PBE+D3(BJ) run on SnSiO4 [#22], under biaxial strain of -1% in the (001) plane finished: mean electron mass = 0.61 electron masses
RPBE run on WSSe, two-dimensional (2D) nanosheet, εyy = +3%, other strain components zero, y in-plane and ⊥ shortest lattice vector finished: mean electron mass = 0.34 electron masses
GGA-PBE run on SrSc2TiO6 [#155], constrained to the BaSc2TiO6 lattice finished: mean electron mass = 1.11 electron masses
WC run on cubic perovskite LaAlO3 finished: mean electron mass = 0.53 electron masses
LDA run on ScGe2SbTe5 [#156], +1% [11-20] uniaxial strain, lateral dimensions fixed finished: mean electron mass = 0.27 electron masses
LDA run on InGaSe2 [P-6m2] (remark: doubtful: the gap is so narrow that the bands may be inverted) finished: mean electron mass = 0.06 electron masses
PBE+D3(BJ) run on Al5P2As3 [#160], under biaxial strain of +1% in the (0001) plane finished: mean electron mass = 0.35 electron masses
r²SCAN run on half-Heusler TiNiGe [F-43m] finished: mean electron mass = 0.94 electron masses
GGA-PBEsol run on rock-salt MgSe finished: mean electron mass = 0.28 electron masses
GGA-PBEsol run on WMoO6 [#25], -0.75% uniaxial deformation along [001] (remark: doubtful: the gap is so narrow that the bands may be inverted) finished: mean electron mass = 0.22 electron masses
GFN1-xTB (tight binding) run on 27R-SiC, +1% (0001) biaxial strain, out-of-plane dimension fixed finished: mean electron mass = 0.58 electron masses [expt.: unstrained SiC (α, P63mc): electron mass 0.6 m_e (averaged effective mass)]
r²SCAN run on CsGeBr3 [#221], constrained to the CsSnBr3 lattice finished: mean electron mass = 0.20 electron masses
GGA-PBEsol run on CsAu2Cl3 [#63] finished: mean electron mass = 0.59 electron masses
GGA-PBE run on RbKBrI [#123], under biaxial strain of +1.2% in the (001) plane finished: mean electron mass = 0.37 electron masses
GGA-PBE run on Pb2SSe [#11], +1.2% uniaxial deformation along [001] (remark: doubtful) finished: mean electron mass = 0.15 electron masses
GGA-PBE run on rhombohedral LaFeO3 [R-3c], -3% biaxial strain in the (0001) plane finished: mean electron mass = 1.25 electron masses
LDA run on Y2InGaO6 [#187] finished: mean electron mass = 0.36 electron masses
rev-vdW-DF2 run on MoSeTe [#187] finished: mean electron mass = 0.70 electron masses
r²SCAN run on In4Se3S, two-dimensional (2D) nanosheet, under an in-plane biaxial strain of +1.6% finished: mean electron mass = 0.20 electron masses
LDA run on SiSn [#156], under biaxial strain of -1% in the (0001) plane finished: mean electron mass = 0.19 electron masses
rev-vdW-DF2 run on WMoSe4 [Pmma] (remark: doubtful) finished: mean electron mass = 0.67 electron masses
r²SCAN run on LaSb5O12 [R-3m] (remark: doubtful) finished: mean electron mass = 1.32 electron masses
RPBE run on BaPbOS [#160], +1% uniaxial deformation along [0001] finished: mean electron mass = 0.30 electron masses
revTPSS run on InAlN2 [#160], +1.6% [0001] uniaxial strain, lateral dimensions fixed (remark: doubtful: the gap is so narrow that the bands may be inverted) finished: mean electron mass = 0.07 electron masses